{"formula": "tetragonal PrIrAl6", "sg": "P4/mmm, no. 123", "xc": "r²SCAN", "volume [Å³/atom]": 19.1}
{"formula": "V4SiC2", "sg": "Cmcm", "case": "compare: mixture", "xc": "GGA-PBEsol", "volume in PBEsol [Å³ per atom]": 10.67, "formation energy in PBEsol [eV per atom]": -0.612}
{"formula": "monoclinic InSbTe4", "sg": "C2/m, no. 12", "xc": "r2SCAN+rVV10", "bulk modulus [GPa]": 46}
{"formula": "tetragonal Cs3W2N5", "sg": "I41, no. 80", "xc": "an optimally tuned hybrid (PBE-based, with a spin-orbit correction)", "calculated excess of the least direct gap over the band gap, by the optimally tuned hybrid [eV]": 0.03}